Computed values

Crystal, Symmetry, System, Theory, Remark, ⁵⁹Co isotropic hyperfine parameter a [MHz], Axial part (A_∥ − A_iso)/2 of the ⁵⁹Co hyperfine coupling [MHz]
monoclinic HfO2, P21/c, "Co in an interstitial position (Co_i), charge +3, spin 1, about Ci symmetry, nucleus: Co with 4 O at 1.82 to 1.84 Å and 2 Hf at 2.59 Å, part of the defect and with the most spin", PBEsol on HSE06 geometries, "transition-metal guests' couplings missed their lab check; another electronic state than HSE06's; the orbital term is left out, and may be large", 99.1, -12.8
wurtzite GaN, P63mc, "Co substitutional on Ga (CoGa), charge 0, spin 2, about Cs symmetry, nucleus: Co with 4 N at 1.94 to 1.96 Å, part of the defect and with the most spin", PBEsol on HSE06 geometries, "transition-metal guests' couplings missed their lab check; not a gapped ground state in this method; the orbital term is left out, and may be large", -92.3, 5.89
diamond cubic Si, Fd-3m, "complex of C at a substitutional site and Co in an interstitial position (C_Si–Co_i), charge 0, spin 1/2, about C2v symmetry, nucleus: Co with 9 Si at 2.34 to 2.66 Å, part of the defect and with the most spin", PBEsol on HSE06 geometries, "transition-metal guests' couplings missed their lab check; the orbital term is left out, and may be large", -113, -102
ZnGaInO4, P2/m, "Co substitutional on Ga (CoGa), Ga and Zn ordered in rows, charge 0, spin 2, about Cs symmetry, nucleus: Co with 5 O at 1.87 to 2.16 Å, part of the defect and with the most spin", HSE06 hybrid DFT, "transition-metal guests' couplings missed their lab check; the orbital term is left out, and may be large", -159, 43.9